Calculated properties

RbSbS3 [P2_1] / r2SCAN+rVV10 / average volume per atom: 29.3 Å3/atom